Computed values

- Au8Cu3Ga2 [P2/m]: DFT (r2SCAN) interband ε2 averaged over 800–2500 nm 44
- CoGa3 [Pnma]: DFT (r2SCAN) interband ε2 averaged over 800–2500 nm 27
- C5Ni3Y4 [C2/m]: DFT (r2SCAN) interband ε2 averaged over 800–2500 nm 28
- AgMgRh [P3m1]: DFT (r2SCAN) interband ε2 averaged over 800–2500 nm 29
- GaS3Sc4 [I4/mmm]: DFT (r2SCAN) interband ε2 averaged over 800–2500 nm 18
- Al4Co3Fe [P4/mmm]: DFT (r2SCAN) interband ε2 averaged over 800–2500 nm 28
- Al8HfSc3 [P3m1]: DFT (r2SCAN) interband ε2 averaged over 800–2500 nm 39
- Ti5Fe4Ni [P4/mmm]: DFT (r2SCAN) interband ε2 averaged over 800–2500 nm 30
- Pd12PtSb3 [P4/mmm]: DFT (r2SCAN) interband ε2 averaged over 800–2500 nm 67
- C3Mo2V2 [C2/m]: DFT (r2SCAN) interband ε2 averaged over 800–2500 nm 47
- Ir2RhSn3Y3 [P-62m]: DFT (r2SCAN) interband ε2 averaged over 800–2500 nm 20
- AuCu2Pt3 [P-3m1]: DFT (r2SCAN) interband ε2 averaged over 800–2500 nm 37
- Al2Co2MnRh2Ti [P-4m2]: DFT (r2SCAN) interband ε2 averaged over 800–2500 nm 22
- Ge2HfSb2Ti [P4mm]: DFT (r2SCAN) interband ε2 averaged over 800–2500 nm 17
- AuRh2Te3Y6 [C2/m]: r²SCAN+rVV10 interband ε2 averaged over 800–2500 nm 19
- Zr2VNi9 [P4/mmm]: DFT (r2SCAN) interband ε2 averaged over 800–2500 nm 31